DFT results

In experiments on Ge (Fd-3m), the bulk modulus is 77.2 GPa (diamond, 298 K). At the optB86b-vdW level, Ge shows a bulk elastic modulus of 61 GPa.